Calculated properties

2H-SiGe by hybrid DFT (HSE06) -> energy of mixing from Si and Ge in the P63/mmc structure 17.38 meV/atom
SiGe3 (space group Imm2) by hybrid DFT (HSE06) -> energy of mixing from Si and Ge in the P63/mmc structure 9.655 meV/atom